compound, system, method, remark, lower limit of log10 of the uptake rate on Cu(111) over that on Al2O3 (150 °C), lower limit of log10 of the uptake rate on Cu(111) over that on Al2O3 (250 °C), lower limit of log10 of the uptake rate on Cu(111) over that on Al2O3 (350 °C), upper limit of log10 of the uptake rate on Cu(111) over that on Al2O3 (150 °C), upper limit of log10 of the uptake rate on Cu(111) over that on Al2O3 (250 °C)
bare Cu(111) versus amorphous Al2O3 with 7.2 OH per nm², "initial uptake of bis(cyclopentadienyl)dimethylhafnium with no inhibitor, precursor at 10 Pa", transition-state theory on r2SCAN+rVV10 (no better than guessing on published processes), "this method missed its lab check on sticking probabilities; first steps on ideal surfaces, not a film's selectivity; one patch of a glass that a learned potential made; the limits are for a further step that takes 1 s or no time; the slab has a lower form; this approach missed its lab check on selectivity; uptake on Cu(111) may be too high", -6.3, -5.7, -4.6, -2.3, -2.7